Simulation summary

formula & space group & case & method & remark & result \\
\hline
cubic diamond (C) & - & H-Al pair (H$_\text{i}$–Al$_\text{C}$), net spin 1 μB at charge -1 and 0 μB at charge -2 & DD-r2SCAN & the pair isn't bound at some charges; such values missed their lab check & reorganisation energy λ for q = -1, starting at the q = -2 equilibrium geometry 0.20 eV; Huang–Rhys factor in charge state -1, starting from the geometry of charge state -2 2.5; effective phonon energy at charge -1, -1/-2 configuration coordinate 82 meV; reorganisation energy λ for q = -2, starting at the q = -1 equilibrium geometry 0.24 eV; Huang–Rhys factor in charge state -2, starting from the geometry of charge state -1 2.9; effective phonon energy at charge -2, -1/-2 configuration coordinate 84 meV \\
alpha-Al$_{2}$O$_{3}$ & #167 & H-Ga pair (H$_\text{i}$–Ga$_\text{Al}$), net spin 0 μB at charge -1 and 1 μB at charge -2 & HISS & from an extrapolated curve; such values missed their lab check & reorganisation energy λ for q = -2, starting at the q = -1 equilibrium geometry 1.91 eV; Huang–Rhys factor in charge state -2, starting from the geometry of charge state -1 35 \\
β-Si$_{3}$N$_{4}$ & #176 & Ge-Ge pair (Ge$_\text{Si}$–Ge$_\text{Si}$), net spin 0 μB at charge 0 and 1 μB at charge -1 & DD-r2SCAN & one charge is never the lowest (negative U); the pair isn't bound at some charges; such values missed their lab check & reorganisation energy λ for q = 0, starting at the q = -1 equilibrium geometry 1.80 eV; Huang–Rhys factor in charge state 0, starting from the geometry of charge state -1 38; effective phonon energy at charge 0, 0/-1 configuration coordinate 43 meV; effective phonon energy at charge -1, 0/-1 configuration coordinate 42 meV; emission FWHM at 0 K for hole capture in charge state -1 0.71 eV \\
diamond cubic Si & #227 & Te-Te pair (Te$_\text{Si}$–Te$_\text{Si}$), net spin 0 μB at charge +2 and 1 μB at charge +1 & HISS & it has rearranged away from the named sites; such values missed their lab check & reorganisation energy λ for q = +2, starting at the q = +1 equilibrium geometry 0.03 eV; Huang–Rhys factor in charge state +2, starting from the geometry of charge state +1 2.2; effective phonon energy at charge +2, +2/+1 configuration coordinate 16 meV; reorganisation energy λ for q = +1, starting at the q = +2 equilibrium geometry 0.03 eV; Huang–Rhys factor in charge state +1, starting from the geometry of charge state +2 2.0; effective phonon energy at charge +1, +2/+1 configuration coordinate 15 meV \\
4H-SiC & - & vacancy-F pair (V$_\text{C}$–F$_\text{C}$), on the hexagonal site of C and the quasi-cubic site of C, net spin 0 μB at charge +1 and 1 μB at charge 0, in a metastable form at charge 0 & DD-r2SCAN & it has rearranged away from the named sites; such values missed their lab check & reorganisation energy λ for q = +1, starting at the q = 0 equilibrium geometry 0.51 eV; Huang–Rhys factor in charge state +1, starting from the geometry of charge state 0 10; effective phonon energy at charge +1, +1/0 configuration coordinate 44 meV; reorganisation energy λ for q = 0, starting at the q = +1 equilibrium geometry 0.49 eV; Huang–Rhys factor in charge state 0, starting from the geometry of charge state +1 9.4; effective phonon energy at charge 0, +1/0 configuration coordinate 46 meV \\
wurtzite AlN & P63mc & Au on Al's site, net spin 3 μB at charge +1 and 2 μB at charge 0 & DFT-HSE06 & such values missed their lab check & reorganisation energy λ for q = +1, starting at the q = 0 equilibrium geometry 0.53 eV; Huang–Rhys factor in charge state +1, starting from the geometry of charge state 0 15; effective phonon energy at charge +1, +1/0 configuration coordinate 25 meV; reorganisation energy λ for q = 0, starting at the q = +1 equilibrium geometry 0.53 eV; Huang–Rhys factor in charge state 0, starting from the geometry of charge state +1 15; effective phonon energy at charge 0, +1/0 configuration coordinate 26 meV \\
monoclinic HfO2 & P21/c & Si on Hf's site next to Si on Hf's site, net spin 1 μB at charge +1 and 0 μB at charge 0 & HISS & from an extrapolated curve; such values missed their lab check & reorganisation energy λ for q = +1, starting at the q = 0 equilibrium geometry 1.51 eV; Huang–Rhys factor in charge state +1, starting from the geometry of charge state 0 46 \\
β-Ga2O3 & C2/m & Au on Ga's site, on the Ga site with 6 O neighbours at a mean 2.00 Å, net spin 1 μB at charge +1 and 0 μB at charge 0 & DD-r2SCAN & such values missed their lab check & reorganisation energy λ for q = +1, starting at the q = 0 equilibrium geometry 1.15 eV; Huang–Rhys factor in charge state +1, starting from the geometry of charge state 0 25; effective phonon energy at charge +1, +1/0 configuration coordinate 39 meV; reorganisation energy λ for q = 0, starting at the q = +1 equilibrium geometry 1.29 eV; Huang–Rhys factor in charge state 0, starting from the geometry of charge state +1 32; effective phonon energy at charge 0, +1/0 configuration coordinate 35 meV \\